Mg₄S₃Te in P3m1; r2SCAN; compression modulus 53 GPa
Ba₃SSe₂ in P-6m2; PET-OMat-S+D3(BJ) (machine-learned potential); compression modulus 39 GPa